## TiN(100) (clean surface), inhibitor layer of diethyl sulfide (bound by Et2S → C2H5S* + C2H5*), 1.78 nm² periodic slab model
RPBE//r2SCAN+rVV10 results
remark: r2SCAN+rVV10 missed its lab check on layers' densities and losses
ΔE per molecule added, θ = 0 → 0.6 nm⁻²: -0.08 eV
ΔE per molecule added, θ = 0.6 → 1.1 nm⁻²: 0.14 eV
ΔE per molecule added, θ = 1.1 → 1.7 nm⁻²: 0.17 eV
ΔE per molecule added, θ = 1.7 → 2.2 nm⁻²: 1.00 eV